First-principles data

PET-OMat-S (machine-learned potential) gives InGa3C3 [P-6m2] a G_Hill of 48.65 GPa, a Hill-averaged Young's modulus of 127.2 GPa, a single-crystal elastic constant C11 of 217.0 GPa, a single-crystal elastic constant C12 of 90.30 GPa, a single-crystal elastic constant C13 of 40.63 GPa and a single-crystal elastic constant C33 of 218.0 GPa.